Simulation summary

DFT (LDA) gives orthorhombic NiGe(010) (3.5 Å thick layer) a work function of 5.02 eV.
DFT-PBEsol gives Cr3NiSb4(10-10) [P-3m1] (10.3 Å thick layer) a work function of 4.74 eV.